Crystal & System & Method & Remark & Lowest zone-center optical phonon (40-atom cell, no LO-TO splitting) [cm-1] & Highest zone-center optical phonon (40-atom cell, no LO-TO splitting) [cm-1] \\
\hline
BaTiO₃/BaSnO₃ superlattice (perovskite structure, (001) orientation) & 2/2 layers, free-standing relaxed cell, Amm2 space group & PBEsol & not checked against measurements; its symmetry isn't settled; a negative frequency is imaginary & -20 & 764 \\